SiO2(101) surface (α-cristobalite) bearing 4.9 OH/nm² as single silanols, reaction O-Sn(NMe2)3* + OH → O-Sn(NMe2)2(OH)* + NMe2 (ligand's substitution by a radical; following O-H* + Sn(NMe2)4 → O-Sn(NMe2)3* + HNMe2; the grafted Sn is bonded to one O of the surface), 1.63 nm² slab cell / r2SCAN+rVV10 (remark: not checked against measurements; an electron probably moves on adsorption; the surface has already gained unpaired spins) / precursor-state adsorption energy before reaction (negative = bound): -2.25 eV
otherwise H-covered Ge(110), reaction SiCl4(g) → SiCl3* + Cl* (dissociative adsorption) at two bonded surface atoms (bare Ge and bare Ge), 1.36 nm² cell / rev-vdW-DF2//r2SCAN+rVV10 (remark: not checked against measurements) / precursor-state adsorption energy before reaction (negative = bound): -0.33 eV / energy change on going from the separated reactants to the product: -1.19 eV
clean Si0.5Ge0.5(001)-(2×1), coherently strained to the Si lattice constant (−2.0%), reaction AsH3(g) → AsH2* + H* (dissociative adsorption) at the two atoms of one dimer (bare Si and bare Si), 2.36 nm² slab cell / r2SCAN+rVV10 (remark: not checked against measurements; one random arrangement of the alloy) / precursor-state adsorption energy before reaction (negative = bound): -1.08 eV / energy change on going from the separated reactants to the product: -2.44 eV
4H-SiC(0001), with one H on each top Si atom, reaction Si-H* + HfCl4 → Si-HfCl3* + HCl (ligand exchange on a hydrogen-ended surface), 0.98 nm² cell / HSE06-D3(BJ)//r2SCAN+rVV10 (remark: not checked against measurements; on the hexagonally stacked one of this polytype's two terraces) / precursor-state adsorption energy before reaction (negative = bound): -0.53 eV / energy change on going from the separated reactants to the separated products: 1.78 eV / energy change from separated reactants to products still adsorbed on the surface: 1.54 eV / E_des (product): 0.24 eV
GaN(0001) surface with spectator H adatoms away from the reaction site, reaction GaH(g) + NH2* → NH(GaH2)* (insertion in a surface bond) at a surface Ga atom, fractional H surface coverage 0.75, Ga-H at a neighbouring site, slab supercell with 1.05 nm² surface area per side / rev-vdW-DF2//r2SCAN+rVV10 (remark: not checked against measurements; the surface rearranged as it relaxed) / precursor-state adsorption energy before reaction (negative = bound): -2.64 eV / energy change on going from the separated reactants to the product: -1.71 eV
unmodified anatase TiO2(101), etch step *TiCl3 + HCl(g) → *TiCl3-Cl + H (on 1 O) (HCl splitting its H-Cl bond; once the site has reacted with 3 HCl), lateral cell area of 1.16 nm² / r2SCAN+rVV10 (remark: not checked against measurements) / adsorption energy of the unreacted molecule (negative = exothermic): -0.70 eV
fluorine-passivated Si(100)-2×1 surface with one fluorine atom on each dimer atom, etch step F2(g) → F (on a further Si) + F (on the site's neighbour Si and the site's own Si), with the surface's Si-Si (the named bond) parted (the first reaction of F2 near the Si-Si back bond of (*Ge)(*Si)(*SiF)SiF; Ge in place of one of the site's Si neighbours), periodic slab with a lateral area of 1.18 nm² / HSE06-D3(BJ)//r2SCAN+rVV10 (remark: not checked against measurements) / adsorption energy of the pre-reaction complex (negative if exothermic): -0.02 eV / E_rxn (product minus isolated reactants): -5.54 eV
bare Ir(111), reaction TaCl5 → TaCl4* + Cl* (dissociative adsorption), 1.02 nm² cell / RPBE//r2SCAN+rVV10 (remark: not checked against measurements) / precursor-state adsorption energy before reaction (negative = bound): -0.02 eV / energy change on going from the separated reactants to the product: -0.11 eV / reaction energy at the most stable site found, from separated reactants to product: -0.21 eV
β-Si3N4(0001) with 6.0 NH2 and 6.0 NH per nm², reaction N-H* + RuCp2 → N-Ru(C5H5)* + CpH (first ligand exchange), 1.50 nm² cell / rev-vdW-DF2//r2SCAN+rVV10 (remark: not checked against measurements) / precursor-state adsorption energy before reaction (negative = bound): -0.49 eV / energy change on going from the separated reactants to the separated products: 2.58 eV / E_rxn at the most stable site found (separated products vs. separated reactants): 1.96 eV / energy change from separated reactants to products still adsorbed on the surface: 1.48 eV / E_des (product): 1.10 eV
InP(110) (clean surface), reaction H2O(g) → OH* + H* (dissociative adsorption; OH goes to the In atom and H to the P atom) at two top atoms that surface each other across a trough (bare In and bare P), periodic cell with a 1.47 nm² cross section / HSE06-D3(BJ)//r2SCAN+rVV10 (remark: not checked against measurements) / energy of adsorption of the unreacted species (exothermic taken as negative): -0.93 eV / relative energy of the product (non-interacting reactants taken as zero): -0.14 eV